Simulation summary

Task: estimate the r²SCAN result for Co2RhIr2 [Cmmm, No. 65].
Answer: average net Bader charge per Co atom 0.40 e, average net Bader charge per Rh atom 0.00 e and average net Bader charge per Ir atom -0.40 e